Computed values

Calculations on the recoil ejection of AlF from the surface of rearranged form of amorphous Al2O3 with F, then modified (O replaced by 2 F: 0.9 per nm²) (27.5 eV outward normal kick, whole AlF moiety with shared ligands, anchored by 3 Al-O, 1 Al-F and 1 F-Al bonds, Al 3.95 Å below the highest atom, 1.11 nm² cell, 0 K, 1 trajectory) with r2SCAN molecular dynamics (remark: a learned potential made the glass) yield a Δz of AlF at 5.09 fs of 0.54 Å, a Δz of AlF at 10.61 fs of 1.07 Å, a Δz of AlF at 16.87 fs of 1.57 Å, a Δz of AlF at 23.86 fs of 2.02 Å, a Δz of AlF at 33.2 fs of 2.52 Å and a Δz of AlF at 43.93 fs of 3.03 Å.